Within BEEF-vdW, an In3N2P(100) slab [#44] (5.6 Å film) is found to have a theoretical bandgap energy of 0.6 eV.

Within WC, WFePt2 [#123] is found to have a net magnetic moment μ of 0.8 Bohr magnetons per atom.

Within LDA, a LiInSe2(10-10) slab [#166] (5.6 Å film) is found to have a CBM depth below vacuum of 4.4 eV.

A neutral As vacancy (5-fold site) in Ca2Cu4GeAs3 [P-4m2] (30-atom cell, from the pure elements) was studied in PBEsol, where its E_form equals 2.8 eV.

Within HSE06+D3(BJ), AuI [#63] is found to have a theoretical widest DOS gap near the Fermi level E_F of 2.499 eV and a theoretical ε(lowest unoccupied) − ε(highest occupied) of 2.499 eV.

Within PBEsol, a Ti2NiAl(100) slab [#139] (6.2 Å film) is found to have a surface energy σ of 2.0 J/m2.

Within AM05, a neutral Ta monovacancy (VTa) in Ta2MoCo9 [#164] (36-atom cell, from the pure elements) (remark: doubtful: it includes the strain energy of another functional's geometry) is found to have an E_form of 4.7 eV.

Within SCAN+rVV10, a sheet of CuNb2Se6 [C2/m] (1 layer) (remark: doubtful: it includes the strain energy of another functional's geometry) is found to have a formation enthalpy of -0.6 eV/atom.